{"compound": "a-GaZnO (Ga:Zn = 2:1)", "system": "O atom (bonded to 2 Ga and 1 Zn at 1.80 to 2.01 Å), non-defective cell, melt-quench realization 3", "method": "HSE06 on r2SCAN geometries", "remark": "such values missed their lab check; a learned potential made the glass", "quadrupole coupling C_Q of ¹⁷O [MHz]": 4.76}
{"compound": "amorphous In-Ga-Zn-O (In:Ga:Zn = 1:4:1)", "system": "O atom (bonded to 2 In, 1 Ga and 1 Zn; 3.88 Å from the defect) at interstitial H (charge -1; as a hydroxyl; nearest metals Ga at 2.4 Å, Zn at 2.5 Å, Ga at 2.8 Å, In at 2.8 Å and Zn at 3.0 Å)", "method": "r²SCAN", "remark": "such values missed their lab check; a learned potential made the glass; metals trap two of the electrons, and in HSE06 such forms are almost never as stable as charge +1", "quadrupole coupling C_Q of ¹⁷O [MHz]": -1.92, "field-gradient asymmetry η": 0.69}